Computed values

According to r2SCAN+rVV10, Fd-3m LuRh2(110) on Pnnm FeP2(010) has a minimum distance across the interface d$_{min}$ of 2.20 angstrom and a dipole potential step across the interface of -1.51 eV.

According to r2SCAN+rVV10, R-3m Bi3Se4(0001) on P63/mmc Zr2InN(0001) has a separation work of 3.60 J/m^2, a minimum distance across the interface d$_{min}$ of 2.64 angstrom and a contact potential of 0.17 eV.

According to DFT (r2SCAN), diamond(110) contacted by Y$_{2}$Au has a specific interfacial energy of 3.57 J/m^2.

At the r2SCAN with HSE06 band edges level, PtGe on GaSb(110) (remark: this method failed a lab check: a barrier's change between two contacts on one III–V crystal; this method failed a lab check: a barrier's change between two nitrides or other such compounds on Si or Ge) shows an E$_{c}$ − E$_{F}$ at the interface of 0.43 eV and an E$_{F}$ − E$_{v}$ at the interface of 0.11 eV.

According to DFT (r2SCAN), Ge(111) contacted by ErZn$_{12}$ has a specific interfacial energy of 0.77 J/m^2.

At the r2SCAN+rVV10 with HSE06 band edges level, the cubic Fe(100)/cubic LaP(100) interface (remark: this method failed a lab check: a barrier's change between two metals on one substrate) shows an E$_{c}$ − E$_{F}$ at the interface of -0.46 eV and an E$_{F}$ − E$_{v}$ at the interface of 0.54 eV.

According to r2SCAN+rVV10, a film of B2 ErMg(110) on orthorhombic InVO$_{4}$(011) has a minimum distance across the interface d$_{min}$ of 1.96 angstrom and a dipole potential step across the interface of -1.54 eV.

At the r2SCAN+rVV10 level, a film of hexagonal Nb$_{2}$GaC(0001) on tetragonal TaO$_{2}$(110) shows a separation work of 3.05 J/m^2, a minimum distance across the interface d$_{min}$ of 1.97 angstrom and a contact potential of 0.55 eV.